According to harmonic transition-state theory on rev-vdW-DF2, CH2NCH* → CH2NC* + H* on Al/Cu-terminated η2-CuAl(001) (axes b < c < a) (remark: this method missed its lab check on barriers) has a log10 of the forward rate constant in s⁻¹ (200 °C) of -1.2, a log10 of the forward rate constant in s⁻¹ (300 °C) of 1.5, a log10 of the forward rate constant in s⁻¹ (400 °C) of 3.3 and a log10 of the backward rate constant in s⁻¹ (300 °C, per site at unit coverages) of 7.0.
According to harmonic transition-state theory on r2SCAN+rVV10//rev-vdW-DF2, the reaction Sc(Me-amd)Cp2* → Sc(CH3NC(CH3)NCH2)Cp2* + H* on Al/Sc-terminated Al3Sc(111) precovered with 6.9 H per nm² (2.03 nm² cell, Me-amd: N,N'-dimethylacetamidinate) (remark: the same calculation in rev-vdW-DF2 missed its lab check on clean surfaces' barriers; the search may have missed a lower arrangement of the layer; may be too fast, as any rise to the separated fragments isn't counted) has a log10 of the forward rate constant in s⁻¹ (200 °C) of -2.3, a log10 of the forward rate constant in s⁻¹ (300 °C) of 0.2, a log10 of the forward rate constant in s⁻¹ (400 °C) of 1.9 and a log10 of the reaction probability per collision from the gas (300 °C, if the layer doesn't block it) of -10.8.
According to harmonic transition-state theory on r2SCAN+rVV10//rev-vdW-DF2, the reaction NiCp(NO)* → Ni(Cp)* + NO* on Ni/Si-terminated NiSi(111) precovered with 2.6 N(CH3)2 per nm² (simulation cell of 1.16 nm² in the surface plane) (remark: the same calculation in rev-vdW-DF2 missed its lab check on clean surfaces' barriers; the layer rearranges into a higher form than its reference, and a lower one may exist; an adsorbed state may be short-lived; may be too fast, as any rise to the separated fragments isn't counted) has a log10 of the forward rate constant in s⁻¹ (200 °C) of 5.2, a log10 of the forward rate constant in s⁻¹ (300 °C) of 6.6 and a log10 of the forward rate constant in s⁻¹ (400 °C) of 7.6.
At the harmonic transition-state theory on rev-vdW-DF2 level, the reaction Ti(N(CH3)2)2Cl2* + SiH3* → Ti(N(CH3)2)2Cl* + SiH3Cl* on Si/Ti-terminated Ti5Si3(0001) (remark: this method missed its lab check on barriers; the program warned about an electronic state; the barrier may be too low, as DFT didn't follow the whole path; the barrier may be far too high, as the path may not begin at the reactant's lowest pose) shows a log10 of the forward rate constant in s⁻¹ (200 °C, per site at unit coverages) of 3.2, a log10 of the forward rate constant in s⁻¹ (300 °C, per site at unit coverages) of 4.9, a log10 of the forward rate constant in s⁻¹ (400 °C, per site at unit coverages) of 6.1 and a log10 of the backward rate constant in s⁻¹ (300 °C, per site at unit coverages) of 5.2.
According to harmonic transition-state theory on optB88-vdW//rev-vdW-DF2, the cleavage of adsorbed Si2H6 into 2 surface-bound SiH3 fragments on the Si-terminated (210) facet of HfSi (unit cell with b < c < a) (remark: the same calculation in rev-vdW-DF2 missed its lab check on barriers; an adsorbate has partly split) has a log10 of the forward rate constant in s⁻¹ (200 °C) of 7.1, a log10 of the forward rate constant in s⁻¹ (300 °C) of 8.1 and a log10 of the forward rate constant in s⁻¹ (400 °C) of 8.9.
According to harmonic transition-state theory on r2SCAN+rVV10//rev-vdW-DF2, the TiSi2(131) surface step Si2Cl6(ad) → SiCl2SiCl3(ad) + Cl(ad) (Strukturbericht C54, Si/Ti-terminated, cell edges a < b < c) (remark: the same calculation in rev-vdW-DF2 missed its lab check on barriers; the saddle is mainly another motion than the bond's breaking) has a log10 of the forward rate constant in s⁻¹ (200 °C) of 10.5, a log10 of the forward rate constant in s⁻¹ (300 °C) of 10.8, a log10 of the forward rate constant in s⁻¹ (400 °C) of 11.0, a log10 of the backward rate constant in s⁻¹ (300 °C, per site at unit coverages) of -12.1 and a log10 of the reaction probability per collision from the gas (300 °C) of 0.0.
At the harmonic transition-state theory on rev-vdW-DF2 level, Ni(CH2CHCH2)2(a) → Ni(CH2CHCH2)(a) + CH2CHCH2(a) at the Al-terminated NiAl(100) surface (remark: this method missed its lab check on barriers) shows a log10 of the forward rate constant in s⁻¹ (200 °C) of 13.0, a log10 of the forward rate constant in s⁻¹ (300 °C) of 13.1, a log10 of the forward rate constant in s⁻¹ (400 °C) of 13.1, a log10 of the backward rate constant in s⁻¹ (300 °C, per site at unit coverages) of 3.0 and a log10 of the reaction probability per collision from the gas (300 °C) of 0.0.
According to harmonic transition-state theory on optB88-vdW//rev-vdW-DF2, SiH3* → SiH2* + H* on Si-terminated IrSi(011) (b < a < c) with 15.3 Si nm⁻² preadsorbed (simulation cell of 1.57 nm² in the surface plane) (remark: the same calculation in rev-vdW-DF2 missed its lab check on clean surfaces' barriers; the layer is metastable) has a log10 of the forward rate constant in s⁻¹ (200 °C) of 4.1, a log10 of the forward rate constant in s⁻¹ (300 °C) of 5.6 and a log10 of the forward rate constant in s⁻¹ (400 °C) of 6.6.
At the harmonic transition-state theory on r2SCAN+rVV10//rev-vdW-DF2 level, Co(CH2CCH2)(CO)2* dissociation into Co(CH2CCH2)(CO)* and CO* on Co(0001) (remark: the same calculation in rev-vdW-DF2 missed its lab check on barriers; its magnetic state may differ from rev-vdW-DF2's; the saddle has no imaginary mode on a rigid slab; an earlier saddle may be higher) shows a log10 of the forward rate constant in s⁻¹ (200 °C) of 12.4, a log10 of the forward rate constant in s⁻¹ (300 °C) of 12.5 and a log10 of the forward rate constant in s⁻¹ (400 °C) of 12.6.
According to harmonic transition-state theory on rev-vdW-DF2, the reaction Al(N(CH3)2)3* + ZrCl4* → Al(N(CH3)2)3Cl* + ZrCl3* on Al-terminated D023-ZrAl3(110) (remark: this method missed its lab check on barriers) has a log10 of the forward rate constant in s⁻¹ (200 °C, per site at unit coverages) of -1.8, a log10 of the forward rate constant in s⁻¹ (300 °C, per site at unit coverages) of 0.9, a log10 of the forward rate constant in s⁻¹ (400 °C, per site at unit coverages) of 2.9 and a log10 of the backward rate constant in s⁻¹ (300 °C, per site at unit coverages) of 9.4.
According to harmonic transition-state theory on optB88-vdW//rev-vdW-DF2, the reaction Hf(NH)F* + H* → Hf(NH)* + HF* on Hf/N-terminated HfN(100) (remark: the same calculation in rev-vdW-DF2 missed its lab check on barriers; freeing the products takes more than this barrier; the path's real top is probably higher; a lower minimum lies just before the saddle; only an estimate, as no saddle converged; a reactant or product has no intact minimum) has a log10 of the forward rate constant in s⁻¹ (200 °C, per site at unit coverages) of -19.5, a log10 of the forward rate constant in s⁻¹ (300 °C, per site at unit coverages) of -13.7 and a log10 of the forward rate constant in s⁻¹ (400 °C, per site at unit coverages) of -9.7.
According to harmonic transition-state theory on optB88-vdW//rev-vdW-DF2, the reaction Ir(C2H4)2(Cp)* → Ir(cyclo[CCHCHCHCH])(C2H4)2* + H* on Ir(211) precovered with 5.5 H per nm² (simulation cell of 1.82 nm² in the surface plane) (remark: the same calculation in rev-vdW-DF2 missed its lab check on clean surfaces' barriers; an adsorbate's ring lies on the surface, and has nearly left its metal; the barrier may be far too high, as the path may not begin at the reactant's lowest pose; may be too fast, as any rise to the separated fragments isn't counted) has a log10 of the forward rate constant in s⁻¹ (200 °C) of 1.2, a log10 of the forward rate constant in s⁻¹ (300 °C) of 3.2 and a log10 of the forward rate constant in s⁻¹ (400 °C) of 4.5.
According to harmonic transition-state theory on rev-vdW-DF2, the conversion of Ta(CH3O)4(NH)* + H* to Ta(CH3O)3(NH)* + CH3OH* on the N termination of ε-TaN(10-11) (remark: this method missed its lab check on barriers; only an estimate, as no saddle converged) has a log10 of the forward rate constant in s⁻¹ (200 °C, per site at unit coverages) of 2.8, a log10 of the forward rate constant in s⁻¹ (300 °C, per site at unit coverages) of 5.1, a log10 of the forward rate constant in s⁻¹ (400 °C, per site at unit coverages) of 6.7 and a log10 of the backward rate constant in s⁻¹ (300 °C, per site at unit coverages) of 10.1.
According to harmonic transition-state theory on optB88-vdW//rev-vdW-DF2, the reaction RuCl4* → RuCl3* + Cl* on Al-terminated RuAl(100) precovered with 6.5 CH3 per nm² (1.07 nm² cell) (remark: the same calculation in rev-vdW-DF2 missed its lab check on clean surfaces' barriers; the layer rearranges into a higher form than its reference, and a lower one may exist; may be too fast, as any rise to the separated fragments isn't counted) has a log10 of the forward rate constant in s⁻¹ (200 °C) of 10.0, a log10 of the forward rate constant in s⁻¹ (300 °C) of 10.5, a log10 of the forward rate constant in s⁻¹ (400 °C) of 10.9 and a log10 of the reaction probability per collision from the gas (300 °C, if the layer doesn't block it) of 0.0.
According to harmonic transition-state theory on RPBE//rev-vdW-DF2, *(CH3)3CNH2 → *CH3C(CH2)(CH3)NH2 + *H on Rh(111) predosed with chlorine to 6.0 atoms nm⁻² (simulation cell of 1.01 nm² in the surface plane) (remark: the barrier may be too high, as the path starts above the reactants' lowest state; may be too fast, as any rise to the separated fragments isn't counted) has a log10 of the forward rate constant in s⁻¹ (200 °C) of 1.5, a log10 of the forward rate constant in s⁻¹ (300 °C) of 3.4 and a log10 of the forward rate constant in s⁻¹ (400 °C) of 4.8.
According to harmonic transition-state theory on optB88-vdW//rev-vdW-DF2, SiH3N(CH3)2(ads) → SiH2N(CH3)2(ads) + H(ads) on tetragonal WSi2(112) (Si termination, Si precoverage 14.5 nm⁻²) (simulation cell of 1.24 nm² in the surface plane) (remark: the same calculation in rev-vdW-DF2 missed its lab check on clean surfaces' barriers; the search may have missed a lower arrangement of the layer; may be too fast, as any rise to the separated fragments isn't counted) has a log10 of the forward rate constant in s⁻¹ (200 °C) of 5.0, a log10 of the forward rate constant in s⁻¹ (300 °C) of 6.3, a log10 of the forward rate constant in s⁻¹ (400 °C) of 7.2 and a log10 of the reaction probability per collision from the gas (300 °C) of -1.9.
At the harmonic transition-state theory on r2SCAN+rVV10//rev-vdW-DF2 level, the dissociation of adsorbed HCOOH into adsorbed COOH and H on Mo(110) at an EtCp precoverage of 2.3 nm⁻² (simulation cell of 1.75 nm² in the surface plane) (remark: the same calculation in rev-vdW-DF2 missed its lab check on clean surfaces' barriers; the barrier may be far too high, as the path may not begin at the reactant's lowest pose) shows a log10 of the forward rate constant in s⁻¹ (200 °C) of 10.9, a log10 of the forward rate constant in s⁻¹ (300 °C) of 11.3, a log10 of the forward rate constant in s⁻¹ (400 °C) of 11.7 and a log10 of the backward rate constant in s⁻¹ (300 °C, per site at unit coverages) of 5.6.
According to harmonic transition-state theory on RPBE//rev-vdW-DF2, the loss of one H atom from adsorbed H2O to the Ru(10-15) surface, leaving OH* and H*, at a C2H5 precoverage of 5.9 per nm² (simulation cell of 1.35 nm² in the surface plane) (remark: the layer has a lower arrangement that the search missed; the search may have missed a lower arrangement of the layer; the reactant is unbound in this method, so this means little) has a log10 of the forward rate constant in s⁻¹ (200 °C) of 2.6, a log10 of the forward rate constant in s⁻¹ (300 °C) of 4.2 and a log10 of the forward rate constant in s⁻¹ (400 °C) of 5.3.
According to harmonic transition-state theory on RPBE//rev-vdW-DF2, the elementary step CH2CCH* → CH2C* + CH* over Mo/Si-terminated MoSi2(110) (tetragonal phase) has a log10 of the forward rate constant in s⁻¹ (200 °C) of 2.0, a log10 of the forward rate constant in s⁻¹ (300 °C) of 4.2, a log10 of the forward rate constant in s⁻¹ (400 °C) of 5.8 and a log10 of the backward rate constant in s⁻¹ (300 °C, per site at unit coverages) of -3.6.
According to harmonic transition-state theory on r2SCAN+rVV10//rev-vdW-DF2, HI* → H* + I* on Al-terminated Al3Ti(110) with 6.4 I/nm² preadsorbed (simulation cell of 1.4 nm² in the surface plane) (remark: the same calculation in rev-vdW-DF2 missed its lab check on clean surfaces' barriers; the layer has a lower arrangement that the search missed; may be too fast, as any rise to the separated fragments isn't counted) has a log10 of the forward rate constant in s⁻¹ (200 °C) of 5.1, a log10 of the forward rate constant in s⁻¹ (300 °C) of 6.4, a log10 of the forward rate constant in s⁻¹ (400 °C) of 7.2 and a log10 of the reaction probability per collision from the gas (300 °C, if the layer doesn't block it) of -6.0.
According to harmonic transition-state theory on RPBE//rev-vdW-DF2, the reaction AlH(EtCp)* → AlH* + (EtCp)* on Al-terminated Ni2Al3(10-11) has a log10 of the forward rate constant in s⁻¹ (200 °C) of 6.2, a log10 of the forward rate constant in s⁻¹ (300 °C) of 7.3, a log10 of the forward rate constant in s⁻¹ (400 °C) of 8.1 and a log10 of the backward rate constant in s⁻¹ (300 °C, per site at unit coverages) of 4.6.
According to harmonic transition-state theory on RPBE//rev-vdW-DF2, SiH3N(CH3)2* → N(CH3)2* + SiH3* on I-precovered, Si-terminated Mo3Si(110) (5.9 I/nm²) (simulation cell of 1.35 nm² in the surface plane) (remark: the layer rearranges into a higher form than its reference, and a lower one may exist; may be too fast, as any rise to the separated fragments isn't counted; the reactant is unbound in this method, so this means little) has a log10 of the forward rate constant in s⁻¹ (200 °C) of -28.0, a log10 of the forward rate constant in s⁻¹ (300 °C) of -21.4 and a log10 of the forward rate constant in s⁻¹ (400 °C) of -16.8.
According to harmonic transition-state theory on RPBE//rev-vdW-DF2, the reaction Mo(NH)(PF3)* → MoN(PF3)* + H* on Mo/N-terminated β-Mo2N(001) has a log10 of the forward rate constant in s⁻¹ (200 °C) of -0.3, a log10 of the forward rate constant in s⁻¹ (300 °C) of 2.1 and a log10 of the forward rate constant in s⁻¹ (400 °C) of 3.8.
At the harmonic transition-state theory on RPBE//rev-vdW-DF2 level, the reaction Si2H6* → SiH3SiH2* + H* on Si-terminated PtSi(011) (axes b < a < c) precovered with 6.3 Cl per nm² (simulation cell of 1.58 nm² in the surface plane) (remark: the reactant is unbound in this method, so this means little) shows a log10 of the forward rate constant in s⁻¹ (200 °C) of -2.0, a log10 of the forward rate constant in s⁻¹ (300 °C) of 0.2 and a log10 of the forward rate constant in s⁻¹ (400 °C) of 1.8.
According to harmonic transition-state theory on RPBE//rev-vdW-DF2, the reaction Cu(Cp)* + O* → Cu(cyclo[CCHCHCHCH])* + OH* on Cu(111) has a log10 of the forward rate constant in s⁻¹ (200 °C, per site at unit coverages) of -1.6, a log10 of the forward rate constant in s⁻¹ (300 °C, per site at unit coverages) of 0.9 and a log10 of the forward rate constant in s⁻¹ (400 °C, per site at unit coverages) of 2.6.
According to harmonic transition-state theory on rev-vdW-DF2, the reaction AlH2(N(CH3)3)* → AlH2* + N(CH3)3* on Al/Cu-terminated θ-CuAl2(101) (remark: this method missed its lab check on barriers) has a log10 of the forward rate constant in s⁻¹ (200 °C) of 6.7, a log10 of the forward rate constant in s⁻¹ (300 °C) of 8.0, a log10 of the forward rate constant in s⁻¹ (400 °C) of 8.9 and a log10 of the backward rate constant in s⁻¹ (300 °C, per site at unit coverages) of 8.4.
According to harmonic transition-state theory on rev-vdW-DF2, the reaction Ru(cyclo[CH2CHCHCHCHCH])(CO)3* → Ru(CO)3* + cyclo[CH2CHCHCHCHCH]* on Ru/Si-terminated CsCl-type RuSi(110) (remark: this method missed its lab check on barriers; an adsorbate's ring lies on the surface, and has nearly left its metal; only an estimate, as no saddle converged) has a log10 of the forward rate constant in s⁻¹ (200 °C) of 8.8, a log10 of the forward rate constant in s⁻¹ (300 °C) of 9.6 and a log10 of the forward rate constant in s⁻¹ (400 °C) of 10.2.
According to harmonic transition-state theory on r2SCAN+rVV10//rev-vdW-DF2, the reaction CN* → C* + N* on Al/Co-terminated CoAl(110) precovered with 4.4 N per nm² (simulation cell of 0.91 nm² in the surface plane) (remark: the same calculation in rev-vdW-DF2 missed its lab check on clean surfaces' barriers; the surface itself rearranges; the energy of spin polarization is rev-vdW-DF2's; the slab's lower magnetic state isn't used) has a log10 of the forward rate constant in s⁻¹ (200 °C) of -13.1, a log10 of the forward rate constant in s⁻¹ (300 °C) of -8.5 and a log10 of the forward rate constant in s⁻¹ (400 °C) of -5.3.